Computed values

Compound; Space group; Method; Result
MnGeF6; P21/c; r²SCAN+U; "electron density of states mass 0.60 m_e; effective density of conduction states at 300 K 1.2e+19 per cm³; distance to the next conduction band of its spin 1.42 eV; hole mass 4.5 m_e; hole density of states mass 6.4 m_e; effective density of valence states at 300 K 4e+20 per cm³"
calcium manganese iron fluoride (CaMnFeF6); P4_2nm, no. 102; r²SCAN+U; "electron density of states mass 0.35 m_e; effective density of conduction states at 300 K 5.3e+18 per cm³; distance to the next conduction band of its spin 0.35 eV; distance to the conduction bottom of the other spin 0.15 eV; hole mass 20 m_e; hole density of states mass 9.4 m_e"
Fr3IF2; Immm, no. 71; r²SCAN+rVV10; "electron density of states mass 0.33 m_e; effective density of conduction states at 300 K 4.8e+18 per cm³; distance to the next conduction band 1.14 eV; hole mass 2.6 m_e; hole density of states mass 4.8 m_e; effective density of valence states at 300 K 2.6e+20 per cm³"
USeCl; P-1, no. 2; r²SCAN+rVV10; "electron density of states mass 1.4 m_e; effective density of conduction states at 300 K 4e+19 per cm³; distance to the next conduction band of its spin 0.02 eV; distance to the conduction bottom of the other spin 0.49 eV; hole mass 5.6 m_e; hole density of states mass 4.7 m_e"
α-zinc phosphate; C2/c, no. 15; DFT (r2SCAN); "electron density of states mass 0.45 m_e; effective density of conduction states at 300 K 7.7e+18 per cm³; distance to the next conduction band 0.65 eV; hole mass 4.2 m_e; hole density of states mass 4.6 m_e; effective density of valence states at 300 K 2.5e+20 per cm³"
cesium beryllium arsenide (CsBeAs); C2/m, no. 12; r²SCAN+rVV10; "electron density of states mass 2.9 m_e; effective density of conduction states at 300 K 1.3e+20 per cm³; distance to the next conduction band 0.16 eV; hole mass 0.44 m_e; hole density of states mass 3.2 m_e; effective density of valence states at 300 K 1.5e+20 per cm³"
ordered Hf0.75Ti0.25Se2; R-3m, no. 166; r²SCAN+rVV10; "electron density of states mass 1.4 m_e; effective density of conduction states at 300 K 4.3e+19 per cm³; distance to the next conduction band 0.00 eV; hole mass 0.30 m_e; hole density of states mass 0.80 m_e; effective density of valence states at 300 K 1.8e+19 per cm³"
rubidium beryllium titanium selenide (Rb2BeTiSe4); Fddd, no. 70; r²SCAN+rVV10; "electron density of states mass 1.9 m_e; effective density of conduction states at 300 K 6.7e+19 per cm³; distance to the next conduction band 0.00 eV; hole mass 1.1 m_e; hole density of states mass 1.6 m_e; effective density of valence states at 300 K 4.9e+19 per cm³"
Na6PdP2; R-3m; DFT (r2SCAN); "electron density of states mass 1.6 m_e; effective density of conduction states at 300 K 4.9e+19 per cm³; distance to the next conduction band 1.53 eV; hole mass 1.6 m_e; hole density of states mass 3.5 m_e; effective density of valence states at 300 K 1.6e+20 per cm³"
Rb5Nb3OF18; I4cm, no. 108; DFT (r2SCAN); "electron density of states mass 8.2 m_e; effective density of conduction states at 300 K 5.9e+20 per cm³; distance to the next conduction band 0.00 eV; hole density of states mass 21 m_e; effective density of valence states at 300 K 2.5e+21 per cm³; distance to the next valence band 0.00 eV"
FeAlW2O8; P-1; r²SCAN+U; "electron density of states mass 18 m_e; effective density of conduction states at 300 K 1.9e+21 per cm³; distance to the next conduction band of its spin 0.00 eV; hole mass 14 m_e; hole density of states mass 14 m_e; effective density of valence states at 300 K 1.3e+21 per cm³"
KNiAsCl6; P312, no. 149; r²SCAN+U+rVV10; "electron density of states mass 12 m_e; effective density of conduction states at 300 K 1.1e+21 per cm³; distance to the next conduction band of its spin 0.01 eV; distance to the conduction bottom of the other spin 0.82 eV; hole mass 11 m_e; hole density of states mass 10 m_e"
cadmium phosphite (CdHPO3); R-3, no. 148; DFT (r2SCAN); "electron density of states mass 0.51 m_e; effective density of conduction states at 300 K 9.1e+18 per cm³; distance to the next conduction band 1.80 eV; hole mass 3.3 m_e; hole density of states mass 7.4 m_e; effective density of valence states at 300 K 5.1e+20 per cm³"
ZnIn2Te2S2; P1, no. 1; r²SCAN+rVV10; "electron density of states mass 0.17 m_e; effective density of conduction states at 300 K 1.8e+18 per cm³; distance to the next conduction band 0.98 eV; hole mass 0.48 m_e; hole density of states mass 1.1 m_e; effective density of valence states at 300 K 2.7e+19 per cm³"
MnH2Se2O8; P21/c; r²SCAN+U; "electron density of states mass 0.58 m_e; effective density of conduction states at 300 K 1.1e+19 per cm³; distance to the next conduction band of its spin 0.63 eV; hole mass 25 m_e; hole density of states mass 11 m_e; effective density of valence states at 300 K 8.8e+20 per cm³"
BaSbO2At; Cmcm, no. 63; r²SCAN+rVV10; "electron density of states mass 1.1 m_e; effective density of conduction states at 300 K 2.9e+19 per cm³; distance to the next conduction band 0.59 eV; hole mass 2.3 m_e; hole density of states mass 3.8 m_e; effective density of valence states at 300 K 1.8e+20 per cm³"
manganese titanium oxide (Mn5Ti3O16); Cm, no. 8; r²SCAN+U; "electron density of states mass 3.2 m_e; effective density of conduction states at 300 K 1.5e+20 per cm³; distance to the next conduction band of its spin 0.17 eV; distance to the conduction bottom of the other spin 0.06 eV; hole mass 10 m_e; hole density of states mass 7.6 m_e"
terbium aluminum chloride (TbAl3Cl12); P3_112, no. 151; r²SCAN+rVV10; "electron density of states mass 13 m_e; effective density of conduction states at 300 K 1.1e+21 per cm³; distance to the next conduction band 0.00 eV; hole mass 43 m_e; hole density of states mass 14 m_e; effective density of valence states at 300 K 1.4e+21 per cm³"
GdCl2F; C2/c; DFT (r2SCAN); "electron density of states mass 39 m_e; effective density of conduction states at 300 K 6.2e+21 per cm³; distance to the next conduction band of its spin 0.00 eV; hole mass 2.5 m_e; hole density of states mass 6.6 m_e; effective density of valence states at 300 K 4.3e+20 per cm³"
Rb3Pd2Br7; I4/mmm; r²SCAN+rVV10; "electron density of states mass 1.7 m_e; effective density of conduction states at 300 K 5.7e+19 per cm³; distance to the next conduction band of its spin 1.13 eV; hole mass 0.22 m_e; hole density of states mass 1.4 m_e; effective density of valence states at 300 K 4.2e+19 per cm³"
C11H9NO2Se; P-1, no. 2; r²SCAN+rVV10; "electron density of states mass 7.7 m_e; effective density of conduction states at 300 K 5.4e+20 per cm³; distance to the next conduction band 0.04 eV; hole mass 4.7 m_e; hole density of states mass 7.4 m_e; effective density of valence states at 300 K 5e+20 per cm³"
NaMn2H2Si3BO11; P-1; r²SCAN+U; "electron density of states mass 0.30 m_e; effective density of conduction states at 300 K 4.1e+18 per cm³; distance to the next conduction band of its spin 2.32 eV; distance to the conduction bottom of the other spin 0.35 eV; hole mass 3.8 m_e; hole density of states mass 4.7 m_e"
C22H24N4O4Zn; P-1, no. 2; r²SCAN+rVV10; "electron density of states mass 6.8 m_e; effective density of conduction states at 300 K 4.5e+20 per cm³; distance to the next conduction band 1.15 eV; hole density of states mass 19 m_e; effective density of valence states at 300 K 2e+21 per cm³; distance to the next valence band 0.16 eV"
Y2OTe2; C2/m, no. 12; r²SCAN+rVV10; "electron density of states mass 0.67 m_e; effective density of conduction states at 300 K 1.4e+19 per cm³; distance to the next conduction band 0.66 eV; hole mass 1.3 m_e; hole density of states mass 4.7 m_e; effective density of valence states at 300 K 2.5e+20 per cm³"